First-principles data

## α-cristobalite SiO2(101) with 4.9 single silanols per nm², (1-ethyl-1,4-cyclohexadiene)(ethylbenzene)ruthenium adsorbed, 1.63 nm² cell, gas at 10 Pa
transition-state theory on rev-vdW-DF2//r²SCAN+rVV10 results
remark: not checked against measurements
log10 of the equilibrium fractional coverage by the intact molecule, ignoring reactions (250 °C): -7.7